Computed values

Cu2NiSiO5 in C2/m, no. 12, (11-1) surface, Cu-terminated, with O beneath, from the bulk band edges
functional: r2SCAN+U
ionisation energy: 6.57 eV

Ba4Sn3O10 in Cmce, no. 64, (100) surface, terminated by half a layer of O, with 2 O and Ba4Sn3O4 beneath
functional: DFT-r2SCAN
energy of filled surface states above the top of the valence band: 0.74 eV
unoccupied surface-state position below the conduction band edge: 0.32 eV
isotropic part of the surface stress tensor (positive for tension): 0.4 N/m

Ag2HgGeTeSe3 in Cm, no. 8, (001) surface, terminated by half a layer of Ag, with 2 Se beneath and, on the other side, terminated by half a layer of Ag, with Te beneath
functional: r2SCAN+rVV10
average surface formation energy: 0.35 J/m2
isotropic part of the mean tensile surface stress: 0.1 N/m

Ag2MnGeS4 in I-4, (110) surface, ending in half a plane of AgMn over S
functional: DFT-r2SCAN
energy of filled surface states above the top of the valence band: 0.12 eV
isotropic part of the surface stress tensor (positive for tension): 0.4 N/m

SrSc2(SeO3)4 in P-1, Sm on Sr's site
functional: r2SCAN with HSE06 band edges
remark: 4f levels left out
(−1/+1) thermodynamic transition level above the valence band edge: 3.28 eV
(−1/+1) thermodynamic transition level below the conduction band edge: 2.35 eV
(−3/−1) thermodynamic transition level above the valence band edge: 3.90 eV
(−3/−1) thermodynamic transition level below the conduction band edge: 1.73 eV

ScNiB4 in Pbam, no. 55, (211) surface, ScNiB4-terminated, with ScNiB4 beneath
functional: DFT-r2SCAN
E_surf: 2.00 J/m2

chalcopyrite CuGaTe2
functional: r2SCAN+rVV10
NN Cu–Te separation: 2.55 Å
NN Ga–Te separation: 2.64 Å

TaW7 in Im-3m, no. 229, dilute limit of Ba doping
functional: DFT-r2SCAN
remark: it replaces W; with a chemical potential of 0.0 eV for the replaced atom
ΔH_sol (elemental solute reference): 7.39 eV